PBEsol on r2SCAN geometries gives a recoiling S atom in WS2 (2H polytype, bonded to 3 W, 150-atom cell at 0 K, at r2SCAN+rVV10's lattice, kicked along [0.7 0.3 -1 0.48], 31° from pointing at a bonded neighbour, on a line that passes 0.8 Å from the S atom 4.4 Å ahead, one trajectory after a recoil of 56.3 eV) (remark: not checked against measurements) a stored energy E_stored of the displacement damage after structural relaxation of 6.06 eV. HSE06 on r2SCAN geometries predicts that a recoiling O atom in HfO2 (monoclinic baddeleyite structure, axes a < b < c, β = 99°, bonded to 4 Hf, 192-atom cell at 0 K, kicked along [-0.2 -0.29 -1], 33° from pointing at a bonded neighbour, on a line that passes 0.9 Å from the O atom 2.5 Å ahead, one trajectory after a recoil of 42.8 eV) (remark: not checked against measurements) has a stored energy E_stored of the displacement damage after structural relaxation of 5.88 eV. RPBE on r2SCAN geometries gives a primary knock-on antimony atom in Sb2Te3 (tetradymite structure, recoiling atom with 6 Te bonds, 140-atom supercell, 0 K, at the r2SCAN+rVV10 lattice, about 3° off the reversed bond vector of one neighbour, 3° from the nearest bond, 127° from the c axis, trajectory line 0.2 Å from the Te atom 3.2 Å ahead, single trajectory, PKA energy 22.6 eV) (remark: not checked against measurements) a stored energy E_stored of the displacement damage after structural relaxation of 2.88 eV. PBEsol on r2SCAN geometries predicts that a primary knock-on silicon atom in hexagonal SiC in P6_3mc (4H polytype, PKA on one of the polytype's inequivalent sites, bonded to 4 C, 192-atom supercell at 0 K, recoil about 3° from [11-20] and 37° from a bond to a neighbour, impact parameter 0.2 Å with the Si atom 3.1 Å ahead, single trajectory at 56.3 eV recoil energy) (remark: not checked against measurements) has a stored energy E_stored of the displacement damage after structural relaxation of 10.78 eV. r2SCAN molecular dynamics predicts that a primary knock-on nitrogen atom in Si2N2O (Si2N2O-type structure (a > b > c), 3 Si neighbours, 200 atoms, 0 K, knock-on launched ≈3° from [-100], 76° off the nearest bonded-neighbour direction, 0.2 Å impact parameter with the N atom 3.9 Å ahead) (remark: not checked against measurements) has a total formation energy of the relaxed defects left by a recoil of 18.8 eV of 8.21 eV and a total formation energy of the relaxed defects left by a recoil of 20.6 eV of 8.21 eV. r2SCAN molecular dynamics gives a primary knock-on gallium atom in hexagonal GaN in P6_3mc (wurtzite, coordinated by 4 N, 192-atom supercell at 0 K, recoil direction about 3° from [10-10] and 59° from the direction to a bonded neighbor, impact parameter 0.6 Å with the N atom 3.7 Å ahead) (remark: not checked against measurements) a total formation energy of the relaxed defects left by a recoil of 51.4 eV of 16.42 eV. RPBE on r2SCAN geometries gives a primary knock-on silicon atom in Si3N4 (β-Si3N4, CN = 4 (N), 182 atoms, T = 0 K, recoil along the Miller–Bravais direction [-0.54 0.06 0.49 -1], 34° from the closest bond vector, passing 0.3 Å from the Si atom 3.0 Å along the path, one MD run at E_PKA = 97.2 eV) (remark: not checked against measurements) a stored energy E_stored of the displacement damage after structural relaxation of 18.65 eV. r2SCAN molecular dynamics gives a primary knock-on indium atom in InGaAs2 (ZB with CuAu ordering, 4 As nearest neighbours, 144-atom cell, 0 K, PKA direction [-0.48 -0.73 1], 14° off the nearest-neighbour bond, straight-line miss distance 0.6 Å at the As atom 2.5 Å ahead) (remark: not checked against measurements) a total formation energy of the relaxed defects left by a recoil of 10.9 eV of 5.09 eV and a total formation energy of the relaxed defects left by a recoil of 11.9 eV of 5.49 eV.